formula	symmetry	case	functional	remark	ionisation energy [eV]
Pt$_{3}$Se$_{4}$Te$_{2}$	Cm	two-dimensional (2D) nanosheet, 2 layers	HSE06+D3(BJ)	doubtful	4.46
Hf$_{2}$CN$_{4}$(10$\bar{1}$1) surface	P$\bar{3}$m1	14.2 Å film	vdW-DF-C09	-	5.54
GaAl$_{4}$As$_{5}$(100) surface	I$\bar{4}$m2	4.0 Å film	r²SCAN+D4	-	5.82
AlSiCN(11$\bar{2}$0) surface	P3m1	10.8 Å film	WC	-	5.27
GaSiO$_{3}$(10$\bar{1}$1) surface	P$\bar{3}$1m	10.1 Å film	r²SCAN	-	7.22
InSbS4	P2/m	sheet, 2 layers	LDA	-	6.47
KAsF$_{6}$(010) surface	C2/m	11.5 Å film	r²SCAN	-	9.95
Rb2TeO2F4	I4/m	(101) surface, 20.4 Å film	GGA-PBEsol	-	6.45